First-principles data

an O vacancy with added N near the interface of amorphous Al2O3 on amorphous InGa3Zn2O8 (5.2 Å into the amorphous Al2O3 from interface 1) was studied in HISS (remark: one site in one model; the same calculation in HSE06 missed its lab check), where its transition level above valence band of amorphous InGa3Zn2O8 (+3/+2) equals 2.16 eV, its transition level above valence band of amorphous InGa3Zn2O8 (+2/+1) equals 2.31 eV, its transition level above valence band of amorphous InGa3Zn2O8 (+2/0) equals 2.31 eV, its transition level above valence band of amorphous InGa3Zn2O8 (+1/0) equals 2.31 eV and its transition level above valence band of amorphous InGa3Zn2O8 (0/-1) equals 2.89 eV.